[PBE+D3(BJ)] TaW2MoSe8 (P3m1), Bi atom occupying a W lattice site (BiW) (site 2 of 2), 12.5% Bi: electronic density of states near the Fermi level (within about 0.4 eV) = 0.315 states/eV per atom
[LDA] WP (P-6m2), (11-20) surface, 8.0 Å film: E_vac − EF = 4.9 eV
[WC] Ta2W2GeSi7 (Cm), As atom occupying a Si lattice site (AsSi) (site 5 of 7), 14.3% As: electronic density of states near the Fermi level (within about 0.4 eV) = 0.269 states/eV per atom
[LDA] InGaAsSb (R3m), (11-20) surface, 4.3 Å film: surface energy σ = 0.4 J/m^2